PBEsol predicts that ordered Mg0.25Hg0.75Se0.25Te0.5S0.25 in Pm has a G_VRH of 13.14 GPa, a Hill-averaged Young's modulus of 35.79 GPa, a Voigt-Reuss-Hill Poisson ratio ν_VRH of 0.362, an aggregate compressional wave velocity VP of 2.982 km/s, a polycrystalline transverse sound velocity of 1.387 km/s and a ΘD (elastic) of 149.4 K. DD-r2SCANH gives Cs2ThCl4Br2 in C2/m a calculated energy gap of 7.68 eV.